zinc-blende GaAs (F-43m), Li on Ga's site by DD-RSH-CAM (remark: spin-orbit coupling matters here, and is left out; may be too deep) → (2−/1−) level relative to the valence band maximum 0.50 eV, (2−/1−) level's depth below the conduction band minimum 1.08 eV [lab value: GaAs (F-43m): defect level above the valence band = 0.05 eV (for Li, acceptor, second of two levels)]
gas-phase reaction Cu(OH) → Cu + OH by a collision-limit estimate on PBE0-D3(BJ) (remark: not checked against measurements) → log10 of the upper-bound first-order rate constant (s⁻¹) in the high-pressure limit at 200 °C -16.5, log10 of the upper-bound first-order rate constant (s⁻¹) in the high-pressure limit at 300 °C -10.9, log10 of the upper-bound first-order rate constant (s⁻¹) in the high-pressure limit at 400 °C -7.0
the reaction Al(N(CH3)2)3F* → Al(N(CH3)2)2F* + N(CH3)2* on Al-terminated Al3Ta(110) by harmonic transition-state theory on optB88-vdW//rev-vdW-DF2 (remark: the same calculation in rev-vdW-DF2 missed its lab check on barriers; the barrier may be too low, as DFT didn't follow the whole path) → 200 °C forward rate constant, log10(k/s⁻¹) 10.1, 300 °C forward rate constant, log10(k/s⁻¹) 10.6, 400 °C forward rate constant, log10(k/s⁻¹) 11.0, log₁₀(k_−1/s⁻¹), reverse step, per site with θ = 1 for each reacting adsorbate, T = 300 °C 2.2
the gas-phase dissociative electron attachment e⁻ + MgEt(NH2) → MgEt + NH2⁻ by r2SCAN-D4//ωB97X-D3(BJ) (remark: not checked against measurements) → E_th (thermochemical, 0 K) 2.79 eV